Task: estimate the DD-PBE0 result for substitutional N at the O site in low-density amorphous InGaZnO$_{4}$ (ρ = 4.75 g/cm³) (on O site, pre-defect bond distances to Ga/In/In = 1.82/2.15/2.16 Å) (remark: a learned potential made the glass; not checked against measurements, and a related check on crystals missed; a single hole may be bound too weakly; one site in one model).
Answer: correlation energy U including structural relaxation 1.32 eV

Task: estimate the HISS result for a Ga vacancy near the interface of Al2O3 on GaN(0001) (3.4 Å into the GaN from interface 1, the Ga face, (0001), of GaN against Al2O3, at a site bonded to 4 N) (remark: one site in one model; the defect moves or rebonds away from this site; includes a wider rearrangement of the stack; not converged with the cell's size; the same calculation in HSE06 missed its lab check).
Answer: effective correlation energy U (negative for negative-U behavior), charge state +3 0.73 eV, effective correlation energy U (negative for negative-U behavior), charge state +2 1.99 eV and effective correlation energy U (negative for negative-U behavior), charge state +1 -2.21 eV